Calculated properties

Within optB88-vdW//rev-vdW-DF2, CHNH2* → CNH2* + H* on Al/Co-terminated CoAl(110) (remark: not checked against measurements) is found to have a reaction energy (each species adsorbed separately) of -0.97 eV. Within LDA, polar orthorhombic Hf0.5Zr0.5O2 (space group 29) with a cation-site Ge fraction of 6.25% ((111) layer under equibiaxial strain of -2%, one Hf15Zr15Ge2O64 special quasi-random cell, domain-wall-free switching through Pbcm with oxygen displaced across the cation layers) (remark: the same calculation in r2SCAN+rVV10 missed its lab check; real films switch at far lower fields) is found to have an intrinsic coercive field from the path's steepest slope (forward) of 15.8 MV/cm and an intrinsic coercive field from the path's steepest slope (backward) of 14.8 MV/cm. SrPtSi (No. 198) (geometry optimized at the r²SCAN level) was studied in r²SCAN + Boltzmann transport with a constant mean free path (remark: this method missed its lab check), where its ordinary weak-field Hall coefficient at 295 K (negative if electron-like) equals 11.2 ×10⁻¹⁰ m³/C. Within ωB97M(2)//PBE0-D3(BJ), the gas-phase reaction WF6 + SiH4 → WHF5 + SiH3F (remark: not checked against measurements) is found to have an activation enthalpy at 298 K (one step, from separated reactants) of 112.0 kJ/mol. An O atom (bonded to 1 In, 2 Ga and 1 Zn; 2.79 Å from the defect) at an O vacancy holding two H (charge +2; as one H on metal and a hydroxyl; the missing O was bonded to 3 Ga; nearest metals Ga at 1.6 Å, Ga at 2.1 Å, Ga at 2.7 Å, Ga at 2.9 Å and In at 3.4 Å) in InGaZnO4 (amorphous, quench rate = 3 K/ps) was studied in r2SCAN (remark: such values missed their lab check; a learned potential made the glass; includes a lasting rearrangement of the glass; the sign means little, as η is near 1), where its quadrupole coupling C_Q of ¹⁷O equals 3.05 MHz and its field-gradient asymmetry η equals 0.90. the gas-phase reaction Ru(tBu-amd)2(CO)2 + H2 → RuH(tBu-amd)(CO)2 + HtBu-amd (tBu-amd: N,N'-di-tert-butylacetamidinato) was studied in PBE0-D3(BJ) (remark: not checked against measurements), where its reaction enthalpy at 298 K equals 42.5 kJ/mol and its reaction entropy at 298 K and 1 bar equals 123 J/(mol K). N on O's site next to interstitial H in anatase TiO2 (I41/amd) (charge +1, spin 1/2, about Cs symmetry) was studied in PBEsol on HSE06 geometries (remark: this charge is never the stable one), where its net spin on all the H atoms equals 0.05 electrons, its net spin on all the N atoms equals 0.67 electrons, its net spin on all the O atoms equals 0.30 electrons and its net spin on all the Ti atoms equals -0.02 electrons. Mn substituting for Ga at a prismatic stacking fault (PSF) on (11-20) in GaN (No. 186) (1/2[1-101] shift, net charge -1 in units of the elementary charge) was studied in r2SCAN, where its magnetic moment of Mn (on the site nearest the fault plane) equals 4.33 μB and its magnetic moment of Mn (far from the fault) equals 4.32 μB. Within r2SCAN, C_{O} in rutile SnO2 (minimum-energy configuration at every charge state) (remark: the supercell may bias an open shell's anisotropy; not checked against measurements) is found to have a slope of the formation energy with tensile biaxial strain in the (001) plane (charge -1, Fermi level at the valence band top) of -123 meV/% and a slope of the formation energy with tensile strain under uniaxial stress along [100] (charge -1, Fermi level at the valence band top) of -25 meV/%. A Cl atom (bonded to Si, and to Al of the surface; one of 2 alike) of intact adsorbed SiH2Cl2 on bare Al(111) slab (surface concentration Γ = 0.91 nm⁻²) was studied in RPBE ΔSCF on r²SCAN+rVV10 geometries (remark: its lab check passed, but had no case like this; partly dissociated, with a bond stretched by over 18%; at best metastable, as a reacted form is lower), where its core-level Cl 2p3/2 binding energy (from the Fermi level, calibrated to one measured line) equals 198.85 eV. Within rev-vdW-DF2, the reaction Ni(dmap)2* → Ni(dmap)* + dmap* on Ni/Si-terminated NiSi(111) (dmap: 1-dimethylamino-2-propoxide) (remark: this method puts whole depositions too far uphill) is found to have a reaction energy (each species adsorbed separately) of -3.31 eV. Within rev-vdW-DF2//r²SCAN+rVV10, an inhibitor layer of trimethoxy(phenyl)silane (bound by SiPh(OMe)3 → SiC9H13O3* + ½ H2) on bare W(110) (1.48 nm² cell) (remark: r2SCAN+rVV10 missed its lab check on layers' densities and losses) is found to have a reaction energy per added molecule (from 0 to 0.7 per nm²) of -3.36 eV. CHC adsorbed on Mo/N-terminated β-Mo2N(001) was studied in rev-vdW-DF2, where its net Bader charge on the adsorbate equals -1.09 e, its work function change on adsorption (one adsorbate per 1.08 nm²) equals 0.03 eV and its highest harmonic wavenumber of the adsorbate equals 3097 cm-1. tetragonal (P42/nmc) ZrO2 with Al on 6.25% of the cation sites, Ga on 6.25% of the cation sites and compensating vacancies on 3.12% of the O sites (stress-free, one quasi-random Zr28Al2Ga2O62 cell) was studied in r2SCAN (remark: the same calculation in r2SCAN+rVV10 missed its lab check; the tetragonal cell is distorted, and is tetragonal only on average), where its mean static permittivity (at fixed strain) equals 29.9, its lowest principal static permittivity (at fixed strain) equals 20.8, its middle principal static permittivity (at fixed strain) equals 32.4 and its highest principal static permittivity (at fixed strain) equals 36.6. Within PBE0-D3(BJ)//ωB97X-D3(BJ), the gas-phase dissociative ionization e⁻ + Ru(allyl)2(CO)2 → Ru(allyl)2(CO) + CO⁺ + 2 e⁻ (remark: not checked against measurements) is found to have a thermochemical threshold energy at 0 K of 15.65 eV. Within LAK on r²SCAN geometries, an O atom (bonded to 1 In and 2 Ga; 2.87 Å from the defect) at an O vacancy holding two H (charge 0; as two H on metals; the missing O was bonded to 2 In, 1 Ga and 1 Zn; nearest metals In at 2.1 Å, In at 2.1 Å, Ga at 2.3 Å, Zn at 2.8 Å and Ga at 3.3 Å) in amorphous In-Ga-Zn oxide (In:Ga:Zn = 3:1:2) (remark: such values missed their lab check; a learned potential made the glass; includes a lasting rearrangement of the glass) is found to have a quadrupole coupling C_Q of ¹⁷O of 4.24 MHz. the bond scission of adsorbed Al(CH3)Cl that gives Al(CH3)* and Cl* on cobalt (0001) was studied in RPBE//rev-vdW-DF2 (remark: this method puts whole depositions too far uphill), where its reaction energy (each species adsorbed separately) equals -0.18 eV. Within RPBE//rev-vdW-DF2, the reaction Ir(Me-amd)* → Ir* + Me-amd* on Al/Ir-terminated IrAl(110) (Me-amd: N,N'-dimethylacetamidinate) (remark: this method puts whole depositions too far uphill) is found to have a reaction energy (each species adsorbed separately) of 0.58 eV. Within ωB97M-V/C-PCM//B3LYP-D4, the aqueous oxidation of the Si-Si bond of Si(OSiH3)(SiH3)2-SiH3 (a cluster model of silicon under its native oxide) by peracetic acid (with 3 extra water molecules treated explicitly, 1 mol L⁻¹ etchant, oxidation via a multistep mechanism) (remark: this method missed its lab check) is found to have a Gibbs energy of the reactant complex relative to the separated reactants (25 °C) of 34.5 kJ/mol, a Gibbs energy of the intermediate relative to the separated reactants (adduct, 25 °C) of 84.6 kJ/mol, a Gibbs energy of the second transition state relative to the separated reactants (Si-O forms, Si-Si breaks, O-O breaks and H transfer, 25 °C) of 115.3 kJ/mol and a Gibbs energy of the product complex relative to the separated reactants (25 °C) of -489.7 kJ/mol. Within r²SCAN+rVV10, Co adatom on a free-standing 1T-PtS2 monolayer containing a single top-layer S vacancy (adsorbed from above, 47-atom sheet supercell) is found to have a highest filled level relative to the vacuum (on the atom's side) of -6.03 eV and a lowest empty level relative to the vacuum (on the atom's side) of -4.76 eV. the CoSi(100) slab with one Sn atom substituted at the Co site 0.1 Å below its Co/Si-terminated surface (off-site relaxation of Sn) was studied in rev-vdW-DF2 (remark: this method missed its lab check on pure metals; metastable, as the impurity lies lower away from the site), where its segregation energy (from the like site 4.3 Å deep, negative if this site is favored) equals -4.52 eV. Within r²SCAN+rVV10, the reaction O-H* + Mo(NtBu)2(NMe2)2 → O-Mo(NtBu)2(NMe2)* + HNMe2 (Mo(NtBu)2(NMe2)2 = bis(tert-butylimido)bis(dimethylamido)molybdenum) at a full inhibitor layer of trimethoxy(propyl)silane (bound by Si(nPr)(OMe)3 + H* → SiC5H13O2* + CH4O; 2.8 per nm²), less one molecule per cell, on amorphous SiO2 surface with an OH density of 4.1 nm⁻² (cell footprint 1.45 nm²) (remark: one patch of a glass that a learned potential made; the slab has a lower form) is found to have a Bader charge of the reacting O atom at the transition state of -1.57 e, a Bader charge of the reacting H atom at the transition state of 0.55 e, a Bader charge of the reacting Mo atom at the transition state of 2.26 e and a Bader charge of the reacting N atom at the transition state of -1.18 e. Sr3Ti2O7:Ba (Ruddlesden-Popper structure, 2 Ba in place of Sr per 2 f.u.) (lowest arrangement found, stress-free, space group I4/mmm, the ideal Ruddlesden-Popper cell's axes a ≤ b) was studied in LDA (remark: the same calculation in r2SCAN+rVV10 missed its lab check), where its soft-mode frequency along a equals 104 cm-1, its soft-mode frequency along b equals 104 cm-1, its soft-mode frequency along c equals 211 cm-1, its soft-mode share of the ionic permittivity along a equals 0.13, its soft-mode share of the ionic permittivity along b equals 0.13 and its soft-mode share of the ionic permittivity along c equals 0.28. the gas-phase dissociative electron attachment e⁻ + SnMe3(CF3) → SnMe3⁻ + CF3 was studied in ωB97M-V//ωB97X-D3(BJ) (remark: not checked against measurements), where its thermochemical threshold energy at 0 K equals 1.57 eV. Within RPBE on r²SCAN+rVV10 geometries, a shorted capacitor of polar (Pca21) Hf0.5Zr0.5O2 (001) between Mo(110) electrodes (8 cation planes thick, ordered alloy, bcc Mo strained to fit the film, abrupt single-domain model, polarization counted from cubic fluorite, with 1/2 N added for each outermost cation at its top interface, polarized toward the top interface) (remark: the same calculation in HSE06 missed its lab check) is found to have an electron barrier (interface that the polarization points away from) of 1.46 eV, an electron barrier (interface that the polarization points toward) of 1.41 eV, a hole barrier (interface that the polarization points away from) of 2.70 eV and a hole barrier (interface that the polarization points toward) of 2.75 eV. wurtzite AlN with Ca on 8.33% of the cation sites and Hf on 8.33% of the cation sites ((0001) film at -1% biaxial strain, one quasi-random Al40Ca4Hf4N48 cell) was studied in HSE06 on r²SCAN+rVV10 geometries (remark: this method missed its lab check), where its calculated band gap (counting any defect levels) equals 3.68 eV. Within LDA, co-substituted antipolar Pbca-ZrO2 with Al at a cation fraction of 6.25% and F at an anion fraction of 3.12% (stress-free, Zr30Al2O62F2 SQS supercell, one configuration) (remark: not checked against measurements) is found to have a shortest edge of the pseudocubic cell of 4.975 Å, a middle edge of the pseudocubic cell of 5.021 Å and a longest edge of the pseudocubic cell of 5.176 Å. Within ωB97M-V with measured sublimation enthalpies, the reaction MoBr4(g) + N2H4(g) → Mo(s) + N2(g) + 4 HBr(g) (remark: this method missed its lab check) is found to have a reaction enthalpy at 298 K of -1.09 eV. gaseous 4-MeOC6H4NH2 (name: 4-methoxyaniline) was studied in ωB97M-V//ωB97X-D3(BJ), where its change in the cation's energy on relaxing from the neutral's geometry equals -0.47 eV. Within harmonic transition-state theory on rev-vdW-DF2, CHCO* dissociation into CH* and CO* on Ru(10-11) (remark: this method missed its lab check on barriers) is found to have a log10 of the forward rate constant in s⁻¹ (200 °C) of 8.9, a log10 of the forward rate constant in s⁻¹ (300 °C) of 9.8, a log10 of the forward rate constant in s⁻¹ (400 °C) of 10.3 and a log10 of the backward rate constant in s⁻¹ (300 °C, per site at unit coverages) of -2.0. Within RPBE, diffusion of the interstitial C along the Σ3 (111)[1-10] symmetric tilt grain boundary in CsCl-type NiAl (remark: not checked against measurements) is found to have a segregation energy from the same defect in bulk NiAl (negative if bound) of -1.14 eV. A nearest-neighbor v_{Si}–Li_{i} pair in Si (total magnetic moment 3 μB for q = 0 and 2 μB for q = -1) was studied in HSE06 (remark: the spin is unsure), where its mass-weighted displacement ΔQ between the charge states (0/-1) equals 1.94 amu^½ Å and its largest displacement of an atom between the charge states (0/-1) equals 0.20 Å.